Computed values

PBEsol run on LiCuO₂ (P3m1, no. 156), +1.8% [11-20]/[0001] shear strain (remark: doubtful: the cell may not be fully relaxed) finished: mean nearest-neighbour (NN) spacing = 1.926 Å, shortest Cu–X distance (X in the first shell) = 1.937 Å, longest Cu bond length in the first coordination shell = 2.056 Å
PBEsol run on NaMg₄Sc (F-43m, no. 216), +2.4% strain along [111], no Poisson relaxation finished: mean nearest-neighbour (NN) spacing = 3.135 Å, shortest Sc–X distance (X in the first shell) = 3.482 Å, longest Sc bond length in the first coordination shell = 3.720 Å
r2SCAN run on SnCdSe₂ (R-3m, no. 166), at the lattice parameters of SnZnSe₂ finished: mean nearest-neighbour (NN) spacing = 2.810 Å, ⟨d⟩ from the Cd site to its 6 NNs = 2.780 Å
PBE run on ZrSi₅N₈ (R-3m, no. 166), at the lattice parameters of GeSi₅N₈ finished: mean nearest-neighbour (NN) spacing = 1.813 Å, ⟨d⟩ from the Zr site to its 6 NNs = 2.059 Å
r2SCAN run on pre-perovskite PbTiO₃, +3.6% (001) biaxial strain, out-of-plane dimension fixed finished: mean nearest-neighbour (NN) spacing = 1.925 Å, shortest Ti–X distance (X in the first shell) = 1.787 Å, longest Ti bond length in the first coordination shell = 1.963 Å
r2SCAN run on BaSr2Zr3O9 (P4/mmm), on the lattice of BaSr2Ti3O9 finished: mean nearest-neighbour (NN) spacing = 2.126 Å, ⟨d⟩ from the Zr site to its 6 NNs = 1.971 Å
LDA run on LiAlI₄, sheet, at the lattice parameters of LiFeI₄ finished: mean nearest-neighbour (NN) spacing = 2.719 Å, thickness t measured between outermost atomic centres = 3.247 Å, ⟨d⟩ from the Al site to its 6 NNs = 2.743 Å
PBE run on Cs₂LiSbBr₆ (Amm2, no. 38), +1.5% [001]/[100] shear strain finished: mean nearest-neighbour (NN) spacing = 2.924 Å, shortest Li–X distance (X in the first shell) = 2.788 Å, longest Li bond length in the first coordination shell = 3.227 Å
PBE+D3(BJ) run on LiTi₃Se₆ (P-3m1, no. 164), +2.4% (0001) biaxial strain, out-of-plane dimension fixed finished: mean nearest-neighbour (NN) spacing = 2.578 Å, shortest Ti–X distance (X in the first shell) = 2.551 Å, longest Ti bond length in the first coordination shell = 2.612 Å
r2SCAN run on MgZnGe₂O₆ (C2/c, no. 15), at the lattice parameters of MgZnSi₂O₆ finished: mean nearest-neighbour (NN) spacing = 1.774 Å, ⟨d⟩ from the Ge site to its 4 NNs = 1.745 Å
r²SCAN+D3(BJ) run on AsI₃ (R-3, no. 148), ε_[1-100] = +1.6%, uniaxial (remark: doubtful) finished: mean nearest-neighbour (NN) spacing = 2.662 Å, shortest As–X distance (X in the first shell) = 2.661 Å, longest As bond length in the first coordination shell = 3.246 Å
PBE run on HfPtS₂Te₂, sheet, ε_xx = +1.5%, other strain components zero, x ∥ shortest lattice vector finished: mean nearest-neighbour (NN) spacing = 2.573 Å, thickness t measured between outermost atomic centres = 3.755 Å, shortest Hf–X distance (X in the first shell) = 2.542 Å, longest Hf bond length in the first coordination shell = 2.542 Å